With optB88-vdW//rev-vdW-DF2, we obtain for TiBr4(g) + 6 SiHCl3(g) → TiSi2(s) + 4 SiCl4(g) + 4 HBr(g) + 2 HCl(g) (remark: this method missed its lab check, putting depositions too far uphill) an electronic reaction energy of 5.41 eV, a reaction free energy with each gas at 1 bar (200 °C) of 3.84 eV, a reaction free energy with each gas at 1 bar (300 °C) of 3.55 eV and a reaction free energy with each gas at 1 bar (400 °C) of 3.25 eV. Calculations on the reaction Ru(chd)(CO)3(g) + 3 O3(g) → Ru(s) + C6H6(g) + 3 CO2(g) + H2(g) + 3 O2(g) (chd: 1,3-cyclohexadiene) with r2SCAN+rVV10//rev-vdW-DF2 (remark: this method missed its lab check, putting depositions too far uphill) yield an electronic reaction energy of -12.21 eV, a reaction free energy with each gas at 1 bar (200 °C) of -14.77 eV, a reaction free energy with each gas at 1 bar (300 °C) of -15.27 eV and a reaction free energy with each gas at 1 bar (400 °C) of -15.76 eV. With optB88-vdW//rev-vdW-DF2, we obtain for the reaction Rh(CH2CHCH2)(CO)2(g) + 1/2 CH3OH(g) → Rh(s) + CH3CHCH2(g) + 1/2 HCHO(g) + 2 CO(g) (remark: this method missed its lab check, putting depositions too far uphill) an electronic reaction energy of 1.18 eV, a reaction free energy with each gas at 1 bar (200 °C) of -0.32 eV, a reaction free energy with each gas at 1 bar (300 °C) of -0.60 eV and a reaction free energy with each gas at 1 bar (400 °C) of -0.87 eV. With RPBE//rev-vdW-DF2, we obtain for the reaction Ni(CH2CHCH2)Cp(g) + 13/5 Al(C2H5)3(g) → NiAl(s) + 8/5 Al(C2H5)2Cp(g) + 23/5 C2H4(g) + 33/10 H2(g) (remark: this method missed its lab check, putting depositions too far uphill) an electronic reaction energy of 1.95 eV, a reaction free energy with each gas at 1 bar (200 °C) of -2.32 eV, a reaction free energy with each gas at 1 bar (300 °C) of -3.04 eV and a reaction free energy with each gas at 1 bar (400 °C) of -3.77 eV. Calculations on W(CO)6(g) + 4 SiH3Cl(g) → WSi2(s) + 2 SiCl2(g) + 6 CO(g) + 6 H2(g) with RPBE//rev-vdW-DF2 (remark: this method missed its lab check, putting depositions too far uphill) yield an electronic reaction energy of 6.05 eV, a reaction free energy with each gas at 1 bar (200 °C) of -0.12 eV, a reaction free energy with each gas at 1 bar (300 °C) of -1.27 eV and a reaction free energy with each gas at 1 bar (400 °C) of -2.42 eV. Calculations on the overall reaction IrF6(g) + 3 HCOOH(g) → Ir(s) + 3 CO2(g) + 6 HF(g) with r2SCAN+rVV10//rev-vdW-DF2 (remark: this method missed its lab check, putting depositions too far uphill) yield an electronic reaction energy of -5.69 eV, a reaction free energy with each gas at 1 bar (200 °C) of -9.04 eV, a reaction free energy with each gas at 1 bar (300 °C) of -9.69 eV and a reaction free energy with each gas at 1 bar (400 °C) of -10.35 eV. With rev-vdW-DF2, we obtain for the reaction 3 Rh(acac)3(g) + 8 SiH3Cl(g) → Rh3Si4(s) + 9 CH3CCH(g) + 4 SiCl2(g) + 63/8 CH2CO(g) + 9/4 CO2(g) + 12 H2(g) + 45/8 H2O(g) (acac: acetylacetonate) (remark: this method missed its lab check, putting depositions too far uphill) an electronic reaction energy of 27.84 eV, a reaction free energy with each gas at 1 bar (200 °C) of 3.11 eV, a reaction free energy with each gas at 1 bar (300 °C) of -1.48 eV and a reaction free energy with each gas at 1 bar (400 °C) of -6.05 eV. With r2SCAN+rVV10//rev-vdW-DF2, we obtain for the reaction AlCl3(g) → 1/2 [AlCl3]2(g) (remark: this method missed its lab check, putting depositions too far uphill) an electronic reaction energy of -0.72 eV, a reaction free energy with each gas at 1 bar (200 °C) of -0.30 eV, a reaction free energy with each gas at 1 bar (300 °C) of -0.23 eV and a reaction free energy with each gas at 1 bar (400 °C) of -0.15 eV. With rev-vdW-DF2, we obtain for the reaction 3 MoO2Br2(g) + 10 SiCl4(g) + 20 H2(g) → Mo3Si(s) + 3 SiBr2(g) + 6 SiO(g) + 40 HCl(g) (remark: this method missed its lab check, putting depositions too far uphill) an electronic reaction energy of 39.20 eV, a reaction free energy with each gas at 1 bar (200 °C) of 26.16 eV, a reaction free energy with each gas at 1 bar (300 °C) of 23.49 eV and a reaction free energy with each gas at 1 bar (400 °C) of 20.86 eV. With rev-vdW-DF2, we obtain for the reaction 2 NiCp2(g) + Si2H6(g) → Ni2Si(s) + cyclo[CH(SiH3)CHCHCHCH](g) + 3 CpH(g) (remark: this method missed its lab check, putting depositions too far uphill) an electronic reaction energy of -3.77 eV, a reaction free energy with each gas at 1 bar (200 °C) of -4.25 eV, a reaction free energy with each gas at 1 bar (300 °C) of -4.38 eV and a reaction free energy with each gas at 1 bar (400 °C) of -4.50 eV. With RPBE//rev-vdW-DF2, we obtain for the reaction Rh(hfac)(CO)2(g) → Rh(s) + 15/4 C(s) + 5/4 CF4(g) + 2 CO2(g) + HF(g) (hfac: hexafluoroacetylacetonate) (remark: this method missed its lab check, putting depositions too far uphill) an electronic reaction energy of -2.98 eV, a reaction free energy with each gas at 1 bar (200 °C) of -5.03 eV, a reaction free energy with each gas at 1 bar (300 °C) of -5.43 eV and a reaction free energy with each gas at 1 bar (400 °C) of -5.82 eV. With rev-vdW-DF2, we obtain for the reaction Pt(CH3)3Cp(g) + SiH3CH3(g) → PtSi(s) + CpH(g) + 2 C2H4(g) + 3 H2(g) (remark: this method missed its lab check, putting depositions too far uphill) an electronic reaction energy of -0.38 eV, a reaction free energy with each gas at 1 bar (200 °C) of -3.08 eV, a reaction free energy with each gas at 1 bar (300 °C) of -3.56 eV and a reaction free energy with each gas at 1 bar (400 °C) of -4.03 eV. Calculations on the reaction 3 MoO2Br2(g) + 4 SiHCl3(g) + 4 H2(g) → MoSi2(s) + 2 MoOBr3(g) + 2 SiCl4(g) + 4 HCl(g) + 4 H2O(g) with rev-vdW-DF2 (remark: this method missed its lab check, putting depositions too far uphill) yield an electronic reaction energy of 2.07 eV, a reaction free energy with each gas at 1 bar (200 °C) of 1.88 eV, a reaction free energy with each gas at 1 bar (300 °C) of 1.70 eV and a reaction free energy with each gas at 1 bar (400 °C) of 1.54 eV. Calculations on the reaction MoH2Cp2(g) + 7 CH3OH(g) → Mo(s) + 7 CO(g) + 10 CH4(g) with RPBE//rev-vdW-DF2 (remark: this method missed its lab check, putting depositions too far uphill) yield an electronic reaction energy of -3.10 eV, a reaction free energy with each gas at 1 bar (200 °C) of -9.96 eV, a reaction free energy with each gas at 1 bar (300 °C) of -11.22 eV and a reaction free energy with each gas at 1 bar (400 °C) of -12.45 eV. With optB88-vdW//rev-vdW-DF2, we obtain for the reaction Cu(P(CH3)3)Cp(g) + 9/2 [AlH(CH3)2]2(g) → CuAl2(s) + AlCp(g) + 6 Al(CH3)3(g) + P(CH3)3(g) + 9/2 H2(g) (remark: this method missed its lab check, putting depositions too far uphill) an electronic reaction energy of 3.23 eV, a reaction free energy with each gas at 1 bar (200 °C) of -1.83 eV, a reaction free energy with each gas at 1 bar (300 °C) of -2.79 eV and a reaction free energy with each gas at 1 bar (400 °C) of -3.74 eV. With RPBE//rev-vdW-DF2, we obtain for the reaction 2 IrAl(s) + IrF6(g) → 2 AlF3(s) + 3 Ir(s) (remark: this method missed its lab check, putting depositions too far uphill) an electronic reaction energy of -13.09 eV, a reaction free energy with each gas at 1 bar (200 °C) of -11.91 eV, a reaction free energy with each gas at 1 bar (300 °C) of -11.68 eV and a reaction free energy with each gas at 1 bar (400 °C) of -11.46 eV. With r2SCAN+rVV10//rev-vdW-DF2, we obtain for the reaction Ni(acac)2(g) + 2 SiH3CH3(g) → NiSi2(s) + 2 CH3C(O)CHCCH2(g) + 2 HCHO(g) + 5 H2(g) (acac: acetylacetonate) (remark: this method missed its lab check, putting depositions too far uphill) an electronic reaction energy of 7.09 eV, a reaction free energy with each gas at 1 bar (200 °C) of 2.23 eV, a reaction free energy with each gas at 1 bar (300 °C) of 1.39 eV and a reaction free energy with each gas at 1 bar (400 °C) of 0.54 eV. Calculations on the reaction Co(CO)3(NO)(g) + 2 SiH3CH3(g) → CoSi2(s) + 3 CO(g) + 2 H2(g) + NO(g) + 2 CH4(g) with optB88-vdW//rev-vdW-DF2 (remark: this method missed its lab check, putting depositions too far uphill) yield an electronic reaction energy of 1.80 eV, a reaction free energy with each gas at 1 bar (200 °C) of -1.22 eV, a reaction free energy with each gas at 1 bar (300 °C) of -1.81 eV and a reaction free energy with each gas at 1 bar (400 °C) of -2.40 eV. With RPBE//rev-vdW-DF2, we obtain for the reaction Ir(acac)3(g) + Al(CH3CH(CH2)CH3)3(g) → IrAl(s) + 9/2 CH2CCHCCH(g) + 3/2 CO2(g) + 3 CO(g) + 15 H2(g) (acac: acetylacetonate) (remark: this method missed its lab check, putting depositions too far uphill) an electronic reaction energy of 22.89 eV, a reaction free energy with each gas at 1 bar (200 °C) of 3.73 eV, a reaction free energy with each gas at 1 bar (300 °C) of 0.54 eV and a reaction free energy with each gas at 1 bar (400 °C) of -2.67 eV. Calculations on the reaction Ni(CH2CHCH2)2(g) + 3 Al(CH3)3(g) → NiAl3(s) + 15/2 C2H2(g) + 11 H2(g) with optB88-vdW//rev-vdW-DF2 (remark: this method missed its lab check, putting depositions too far uphill) yield an electronic reaction energy of 18.77 eV, a reaction free energy with each gas at 1 bar (200 °C) of 8.16 eV, a reaction free energy with each gas at 1 bar (300 °C) of 6.43 eV and a reaction free energy with each gas at 1 bar (400 °C) of 4.66 eV. With r2SCAN+rVV10//rev-vdW-DF2, we obtain for the reaction 15 Ni2Si(s) + Ni(iPr-amd)2(g) → Ni31Si12(s) + Si3N4(s) + 15/2 C(s) + 17/2 CH4(g) (iPr-amd: N,N'-diisopropylacetamidinate) (remark: this method missed its lab check, putting depositions too far uphill) an electronic reaction energy of -9.67 eV, a reaction free energy with each gas at 1 bar (200 °C) of -14.78 eV, a reaction free energy with each gas at 1 bar (300 °C) of -15.68 eV and a reaction free energy with each gas at 1 bar (400 °C) of -16.55 eV. Calculations on the reaction TiI4(g) + 3/5 [AlI3]2(g) + 7/2 H2(g) → TiAl(s) + 1/5 AlI3(g) + 7 HI(g) with r2SCAN+rVV10//rev-vdW-DF2 (remark: this method missed its lab check, putting depositions too far uphill) yield an electronic reaction energy of 7.37 eV, a reaction free energy with each gas at 1 bar (200 °C) of 5.65 eV, a reaction free energy with each gas at 1 bar (300 °C) of 5.34 eV and a reaction free energy with each gas at 1 bar (400 °C) of 5.03 eV. With optB88-vdW//rev-vdW-DF2, we obtain for the reaction Sc(acac)3(g) + 3 [Al(N(CH3)2)3]2(g) → Al3Sc(s) + 3 Al(N(CH3)2)2(acac)(g) + 12 CH3NCH2(g) + 6 H2(g) (acac: acetylacetonate) (remark: this method missed its lab check, putting depositions too far uphill) an electronic reaction energy of 22.52 eV, a reaction free energy with each gas at 1 bar (200 °C) of 7.23 eV, a reaction free energy with each gas at 1 bar (300 °C) of 4.54 eV and a reaction free energy with each gas at 1 bar (400 °C) of 1.83 eV. With rev-vdW-DF2, we obtain for the reaction 2 Al3Ti(s) + Al(CH3)2Cl(g) → 1/3 AlCl3(s) + 2 TiC(s) + 20/3 Al(s) + 3 H2(g) (remark: this method missed its lab check, putting depositions too far uphill) an electronic reaction energy of -0.10 eV, a reaction free energy with each gas at 1 bar (200 °C) of -1.39 eV, a reaction free energy with each gas at 1 bar (300 °C) of -1.55 eV and a reaction free energy with each gas at 1 bar (400 °C) of -1.71 eV. With rev-vdW-DF2, we obtain for the reaction NbF5(g) + 13/2 Si2H6(g) → NbSi2(s) + 5/4 SiF4(g) + 39/4 SiH4(g) (remark: this method missed its lab check, putting depositions too far uphill) an electronic reaction energy of -4.48 eV, a reaction free energy with each gas at 1 bar (200 °C) of -5.86 eV, a reaction free energy with each gas at 1 bar (300 °C) of -6.11 eV and a reaction free energy with each gas at 1 bar (400 °C) of -6.35 eV. Calculations on the reaction Ru(chd)(CO)3(g) + 2 [Al(CH3)2Cl]2(g) → RuAl2(s) + 2 Al(CH3)Cl2(g) + chd(g) + 3 CO(g) + 6 CH3(g) (chd: 1,3-cyclohexadiene) with optB88-vdW//rev-vdW-DF2 (remark: this method missed its lab check, putting depositions too far uphill) yield an electronic reaction energy of 14.45 eV, a reaction free energy with each gas at 1 bar (200 °C) of 7.33 eV, a reaction free energy with each gas at 1 bar (300 °C) of 6.02 eV and a reaction free energy with each gas at 1 bar (400 °C) of 4.74 eV. With optB88-vdW//rev-vdW-DF2, we obtain for the reaction Ta(CH3O)5(g) + Si2Cl6(g) → TaSi2(s) + 5 CO(g) + 9/2 H2(g) + 6 HCl(g) (remark: this method missed its lab check, putting depositions too far uphill) an electronic reaction energy of 15.21 eV, a reaction free energy with each gas at 1 bar (200 °C) of 4.75 eV, a reaction free energy with each gas at 1 bar (300 °C) of 2.96 eV and a reaction free energy with each gas at 1 bar (400 °C) of 1.17 eV. With r2SCAN+rVV10//rev-vdW-DF2, we obtain for the reaction RuH2(PF3)4(g) + 3 [AlH(CH3)2]2(g) → RuAl6(s) + 4 PF3(g) + 4 H2(g) + 12 CH3(g) (remark: this method missed its lab check, putting depositions too far uphill) an electronic reaction energy of 22.45 eV, a reaction free energy with each gas at 1 bar (200 °C) of 10.44 eV, a reaction free energy with each gas at 1 bar (300 °C) of 8.26 eV and a reaction free energy with each gas at 1 bar (400 °C) of 6.10 eV. Calculations on the reaction Co(iPr-dad)2(g) + Al(C2H5)3(g) → CoAl(s) + 9 C2H4(g) + 4 HCN(g) + 7/2 H2(g) (iPr-dad: 1,4-diisopropyl-1,4-diazabutadiene) with r2SCAN+rVV10//rev-vdW-DF2 (remark: this method missed its lab check, putting depositions too far uphill) yield an electronic reaction energy of 14.08 eV, a reaction free energy with each gas at 1 bar (200 °C) of 1.99 eV, a reaction free energy with each gas at 1 bar (300 °C) of -0.18 eV and a reaction free energy with each gas at 1 bar (400 °C) of -2.34 eV. With r2SCAN+rVV10//rev-vdW-DF2, we obtain for the reaction 8/3 WSi2(s) + W(CO)6(g) → 3 SiO2(s) + 7/3 SiC(s) + 11/3 WC(s) (remark: this method missed its lab check, putting depositions too far uphill) an electronic reaction energy of -19.29 eV, a reaction free energy with each gas at 1 bar (200 °C) of -17.21 eV, a reaction free energy with each gas at 1 bar (300 °C) of -16.78 eV and a reaction free energy with each gas at 1 bar (400 °C) of -16.34 eV.